Rb4 Se4 Zr1 in P4̄3m, at the lattice parameters of Rb₄TiSe₄
functional: DFT-PBEsol
calculated band gap E_g: 2.72 eV

ordered In₀.₅Al₀.₅N in P6̄m2
functional: DFT-r2SCAN
electron effective mass m*: 0.16 m_0

Ag1 Cu1 Pd1 Sn1 in F4̄3m
functional: DFT (LDA)
volume per atom: 15.6 Å3/atom

Cs1 Li1 O1 in P6₃/mmc
functional: MACE-MPA-0 (machine-learned potential)
remark: without LO-TO splitting
highest-frequency Γ mode without LO–TO splitting: 465 cm⁻¹